Simulation summary

Ca3ZnTa4N4O8 [P-42m] | PBEsol | m_h* (harmonic average over directions) 0.405 m_0
Ta2VO6 [C2/m] | PBEsol (remark: doubtful: the gap is so narrow that the bands may be inverted) | m_h* (harmonic average over directions) 4.884 m_0